With PET-OMat-S (machine-learned potential), we obtain for Co5AgCu [No. 107] an average volume per atom of 12.0 Å³/atom.
Calculations on TlRbLa2O4 [No. 187] with DFT-PBEsol yield an average volume per atom of 19.0 Å³/atom.
Calculations on IrCu4Ag [No. 156] with DFT-PBEsol yield an average volume per atom of 12.9 Å³/atom.
With Tersoff (force field), we obtain for Si3Ge4 [No. 12] (at 1 GPa) an average volume per atom of 21.2 Å³/atom.
Calculations on GaInAl2N4 [No. 12] (+0.75% uniaxial strain along [001]) with DFT-PBEsol yield an average volume per atom of 9.7 Å³/atom.
Calculations on CaPdSb [No. 194] with DFT-HSE06 yield an average volume per atom of 25.2 Å³/atom.
With DFT-PBEsol, we obtain for NaCrHfTe4 [No. 8] (spins alternating (010) planes) an average volume per atom of 29.6 Å³/atom.
Calculations on PbSnS2 [No. 123] with DFT-PBEsol yield an average volume per atom of 24.7 Å³/atom.